DFT results

low-density amorphous structure of InGaZnO<sub>4</sub> at 5.53 grams per cubic centimetre, O atom (bonded to 2 Ga and 1 Zn; 2.78 Å from the defect) at an O vacancy holding one H (charge -1; as H on metal; the missing O was bonded to 1 In, 2 Ga and 1 Zn; nearest metals Ga at 1.8 Å, In at 2.5 Å, Ga at 2.5 Å, Zn at 2.7 Å and Zn at 2.9 Å) / LAK on r²SCAN geometries (remark: such values missed their lab check; a learned potential made the glass; it may ionize in a larger cell; metals trap two of the electrons, and in HSE06 such forms are almost never as stable as charge +1; includes a lasting rearrangement of the glass) / nuclear quadrupole coupling constant C_Q of ¹⁷O 4.68 MHz